First-principles data

* Rh<sub>7</sub>Al (space group Fm-3m, #225): PET-MAD-S 1.6 (machine-learned potential) enthalpy of formation -0.28 eV/atom